Computed values

Zr11VO24 (space group Pmm2), +1% biaxial strain in the (001) plane
functional: HSEsol
calculated band gap: 2.87 eV